We ran r2SCAN meta-GGA on LuTi7Co8 in Fd-3m (distant dopant pair) (remark: doubtful) and found that its net spin moment of the cell is 13.3 μB.
We ran DFT-LDA on a neutral vacant copper site in RuCuAl3 in I4mm (25-atom host supercell) and found that its density of states within about 0.4 eV of the Fermi level is 0.272 states/eV per atom.